## 4H-SiC (P63mc), Be on Si's site next to Sc on Si's site, 4H polytype, charge 0, spin 1/2, on the quasi-cubic site of Si and the quasi-cubic site of Si, about C1 symmetry, nucleus: C with 1 C at 1.50 Å, 2 Si at 1.90 to 1.91 Å and 1 Be at 1.91 Å, with the most spin
r2SCAN on HSE06 geometries results
Voronoi spin population of the atom: 0.244 electrons

## a-InZnO (In:Zn = 1:5), In atom (bonded to 6 O; 3.77 Å from the defect) at interstitial H (charge -1; as H on metal; nearest metals Zn at 1.7 Å, Zn at 1.7 Å, Zn at 1.7 Å, Zn at 3.3 Å and Zn at 3.4 Å)
LAK on r2SCAN geometries results
remark: such values missed their lab check, which had only other elements; a learned potential made the glass; usually not the lowest form at this charge
C_Q(¹¹⁵In): 175 MHz

## diffusion of titanium along the Σ3 (111)[1-10] symmetrical tilt grain boundary in body-centered cubic tungsten
DFT (PBEsol) results
remark: the same calculation in r2SCAN missed its lab check
migration energy of the Ti–vacancy pair on W sites along [1-10]: 1.72 eV
migration energy of the Ti–vacancy pair on W sites along [11-2]: 1.72 eV
Em of the Ti interstitial/interstitialcy along [1-10]: 1.71 eV
Em of the Ti interstitial/interstitialcy along [11-2]: 1.71 eV

## wurtzite AlN co-doped with Li (12.5% of cation sites) and P (12.5% of cation sites), stress-free, one quasi-random Al36Li6P6N48 cell, uniform polarization reversal through the layered hexagonal structure
HSE06 on r2SCAN+rVV10 geometries results
remark: not checked against measurements
ferroelectric switching energy barrier: 147.8 meV per formula unit